Calculated properties

At the r²SCAN's bands with HSE06's correction to the gap (with spin-orbit coupling) level, CsCuPSe3 (P2_1/c) (temperature: 300, doping: 20) shows a theoretical band gap with SOC (negative for band overlap) of 2.42 eV.